- manganese gold antimonide (MnAuSb) (space group No. 129): MACE-MPA-0 (machine-learned potential) (remark: not the ground state) formation energy 0.2 eV/atom
- Ga2TeSe (space group R3m): PBE+D3(BJ) formation energy -0.4 eV/atom
- lanthanum lutetium tantalum oxide (LaLuTa₂O₈) (space group No. 5): MACE-MPA-0 (machine-learned potential) formation energy -3.4 eV/atom
- Ru4GeSi3 (space group R3): DFT (PBE) formation energy -0.5 eV/atom
- lanthanum iron cobalt silicide (La₂FeCoSi₂) (space group No. 115): PET-OMat-S (machine-learned potential) formation energy -0.6 eV/atom
- tantalum tungsten molybdenum sulfide (TaW₂MoS₈) (space group No. 25): rev-vdW-DF2 formation energy -1.0 eV/atom
- InAl₃B₂N₆ (space group No. 8): DFT (PBEsol) formation energy -0.7 eV/atom
- WMoSi4 (space group P4/mmm): MACE-MPA-0 (machine-learned potential) formation energy -0.4 eV/atom
- magnesium zinc tungsten oxide (MgZnW₂O₈) (space group No. 3): TPSS (remark: doubtful: it includes the strain energy of another functional's geometry) formation energy -2.2 eV/atom
- In2Ga3AlSb6 (space group P3m1): PET-MAD-S 1.6 (machine-learned potential) formation energy -0.2 eV/atom
- calcium bismuth iodide (Ca₄BiI₅) (space group No. 139): PBE+D3(BJ) formation energy -1.6 eV/atom
- IrMoNi2Si4 (space group Pm): PET-OMat-S (machine-learned potential) formation energy -0.4 eV/atom
- KLiBi2O6 (space group R3): DFT (PBE) (remark: doubtful: it includes the strain energy of another functional's geometry) formation energy -1.0 eV/atom
- strontium calcium zirconium oxide (SrCaZr₂O₆) (space group No. 123): PBE+rVV10L (remark: doubtful: it includes the strain energy of another functional's geometry) formation energy -3.3 eV/atom
- Co4MgGe (space group P-6m2): SevenNet-l3i5 (machine-learned potential) formation energy 0.0 eV/atom
- B₅NP₂As₂ (space group No. 160): DFT-LDA (remark: doubtful: it includes the strain energy of another functional's geometry) formation energy -0.2 eV/atom
- ReAg intermetallic (space group No. 65): DFT (PBE) formation energy 0.7 eV/atom
- Cd₅Zn₃SSe₇ (space group No. 160): DFT (PBEsol) formation energy -0.6 eV/atom
- Ga4Al3As6Sb (space group I-4m2): PBE+D3 formation energy -0.4 eV/atom
- In3AlPAs3 (space group P3m1): PET-MAD-S 1.6 (machine-learned potential) formation energy -0.4 eV/atom
- Sc₃Al intermetallic (space group No. 194): r2SCAN meta-GGA (remark: doubtful: it includes the strain energy of another functional's geometry) formation energy -0.3 eV/atom
- WSTe (space group No. 164): PBE+D3(BJ) formation energy -0.4 eV/atom
- NaInCl₄ (sodium tetrachloroindate) (space group No. 156): LDA+SOC formation energy -1.2 eV/atom
- brownmillerite barium indate: MACE-MPA-0 (machine-learned potential) formation energy -2.2 eV/atom